First-principles data

1. PtSi/Si(001) interface, with segregated Se: r2SCAN γ_int 0.71 J/m2
2. a-Si₀.₇Y₀.₃O₁.₈₅ on a 4H-SiC substrate: r²SCAN with hybrid band edges (remark: a learned potential made the glass; this method failed a lab check: barrier for electrons) conduction band discontinuity ΔEc (positive if higher in Si₀.₇Y₀.₃O₁.₈₅) 1.962 eV
3. Sb(0001) on LiF(001) (rock salt structure): r²SCAN+rVV10 (remark: this method failed a lab check: a work of adhesion's change between two substrates) work of separation W_sep 0.19 J/m2, Wad (capped at 2γ_metal) 0.19 J/m2, equilibrium wetting angle θeq 112 °
4. monolayer WSe₂ stacked on monolayer ZrSeS: r²SCAN+rVV10 binding energy between the layers 15.50 meV Å⁻², vertical distance between the layers 3.407 angstrom, interfacial dipole -0.088 eV
5. P-4m2 InGaP2(100) [zincblende (110)] on C2/m HgCdO2(11-1): r²SCAN+rVV10 work of separation W_sep 1.14 J/m2, smallest cross-interface atomic separation 1.60 angstrom, interfacial dipole 0.58 eV
6. Pd(100)/Y₃Al₅O₁₂(100) interface: r²SCAN+rVV10 with HSE06 band edges (remark: this method failed a lab check: a barrier's change between two metals on one substrate) ΦBn 2.96 eV, ΦBp 3.28 eV
7. Ca₄Bi₂O(001)/K₂S₃(010): r²SCAN+rVV10 with HSE06 band edges valence band discontinuity ΔEv (positive if higher in Ca₄Bi₂O) 2.01 eV, conduction band discontinuity ΔEc (positive if higher in Ca₄Bi₂O) 0.56 eV
8. K0.5Na0.5Ta0.75Nb0.25O3/KNbO3 on SrTiO3(001): a dielectric-dependent hybrid+SOC (remark: this method failed a lab check: barrier for electrons) conduction band discontinuity ΔEc (positive if higher in KNbO₃) -0.618 eV